First-principles data

Crystal  Space group  Case  Functional  Remark  Calculated direct band gap [eV]  experiment
B3 MgO  -  -  B3LYP  -  5.649  MgO (Fm-3m): band gap 7.7 eV (approximate)
Mg2TiGeO6  R3  +1.6% uniaxial strain along [0001]  DFT-PBE  -  3.341  -
In3Ga2AlP6 (indium gallium aluminum phosphide)  P3m1  -  PBE0@PBE  -  2.232  -
PbSnO2 (lead tin oxide)  P4mm  +0.5% strain applied along the [110] axis  HSE06@PBE  -  2.486  -
SnSi4C5  I-4  -  DFT (r2SCAN)  -  2.494  -
Cs2SiF6  Fm-3m  pressurized to 5 GPa  HSE06@PBE  -  10.40  -
Sc4S3Se3  -  two-dimensional structure  hybrid DFT (HSE06)  -  2.542  -
PbHgSeTe  P3m1  -  DFT-PBEsol  doubtful: the gap is so narrow that the bands may be crossed or inverted  0.382  -
Ga6AsN5  P31m  +1.6% biaxial strain parallel to (0001), zero out-of-plane strain  DFT (LDA)  -  0.708  -
Sb2SSeI2  -  two-dimensional structure  PBEsol+D3(BJ)  -  1.685  -
PbB2GeO6  R-3  (0001)-plane biaxial strain: -3%  HSE06@PBE  -  5.609  -
Bi3SbTe6  -  two-dimensional structure, -2.4% in-plane biaxial strain  hybrid DFT (HSE06)  -  1.574  -
SnSi5C6  P3m1  -  hybrid DFT (HSE06)  -  3.368  -
HfGeSi2O8  I-4m2  (001)-plane biaxial strain: +1.6%  PBE0@PBE  -  3.489  -
6H-SiC  P63mc  initial symmetry P63mc, configuration 1  DFT (r2SCAN)  -  3.556  SiC (cubic, F-43m): smallest direct gap 6.0 eV (300 K)
InCu7O4 (indium copper oxide)  C2/m  -  DFT (r2SCAN)  -  0.695  -